Computed values

Crystal  Symmetry  Functional  Result
SrGaSi  P-6m2, #187  r2SCAN meta-GGA  electronic density of states near the Fermi level (within about 0.2 eV) 0.334 states/eV per atom; average band velocity magnitude at EF 6.530 10⁵ m/s; unscreened plasma energy averaged over polarisation directions 4.108 eV; ħω_p,ab 4.549 eV; intraband plasma energy for polarisation parallel to the c axis 3.040 eV; ρ0λ averaged over transport directions 20.35 10⁻¹⁶ Ω m²
I3F  Cmc21  sX-LDA  theoretical energy gap 1.48 eV